First-principles data

- (0 0 1)-oriented tetragonal Ba$_{2}$Al$_{7}$Si surface (space group P$\bar{4}$m2), terminated by Ba over Al and 2 Al: DFT (r2SCAN) work function 2.01 eV
- (01$\bar{1}$2)-oriented rhombohedral Co$_{2}$Sn$_{3}$Te$_{3}$ surface (space group R$\bar{3}$), terminated by 2 Sn over 2 Te: DFT (r2SCAN) work function 4.57 eV
- Hf4NiP (space group P4/mcc), (100) surface, ending in P over Hf: DFT (r2SCAN) work function 4.54 eV
- (10$\bar{1}$1)-oriented hexagonal EuCuP surface (space group P6$_{3}$/mmc), terminated by Eu over Cu: DFT (r2SCAN) work function 2.54 eV
- (02$\bar{2}$1)-oriented rhombohedral Sr$_{4}$RhO$_{6}$ surface (space group R$\bar{3}$c), terminated by O (out of Sr$_{2}$O$_{2}$) over O and Sr$_{2}$Rh: DFT (r2SCAN) work function 3.61 eV
- (1 0 0)-oriented B20 PtAl surface, terminated by PtAl over PtAl: DFT (r2SCAN) work function 4.48 eV
- CrSn3Se6 (space group R3), (01-12) surface, ending in half a plane of Se over Se and Se: r2SCAN+rVV10 work function 5.21 eV
- (2 0 1)-oriented tetragonal W$_{2}$MnB$_{2}$ surface (space group P4/mbm), terminated by B over W: DFT (r2SCAN) work function 4.75 eV
- (0001)-oriented hexagonal Zr$_{6}$FeGa$_{2}$ surface (space group P$\bar{6}$2m), terminated by Zr$_{3}$Fe over Zr$_{3}$Ga$_{2}$: DFT (r2SCAN) work function 3.20 eV
- (1 0 0)-oriented B20 PdAl surface, terminated by PdAl over PdAl: DFT (r2SCAN) work function 4.37 eV
- (1 1 0)-oriented cubic Pd$_{3}$Ag$_{2}$S surface (space group P4$_{1}$32), terminated by S (out of Ag$_{2}$S) over 2 Pd: DFT (r2SCAN) work function 5.16 eV
- LuNi2Si2 (space group I4/mmm), (101) surface, ending in Ni over Si: DFT (r2SCAN) work function 4.92 eV
- (0001)-oriented C14 ReBe$_{2}$ surface, terminated by 3 Be over Re: DFT (r2SCAN) work function 4.47 eV
- (1 1 0)-oriented tetragonal Zr$_{2}$Ni$_{2}$In surface (space group P4/mbm), terminated by 2 In over Zr: DFT (r2SCAN) work function 4.49 eV
- Rh2Al5 (space group P63/mmc), (10-11) surface, ending in half a plane of Al over Al and 2 Rh: DFT (r2SCAN) work function 4.41 eV
- (10$\bar{1}$2)-oriented hexagonal SrLaGa$_{4}$ surface (space group P6/mmm), terminated by Ga over Ga and SrLa: DFT (r2SCAN) work function 3.59 eV